DFT results

| crystal | space group | method | remark | ΔE_mix vs. C2/m NbSnS4 and C2/m NbTiS4 [meV/atom] |
|---|---|---|---|---|
| Nb2TiSnS8 | P-1 | optB86b-vdW | doubtful: it includes the strain energy of another functional's geometry | 37.07 |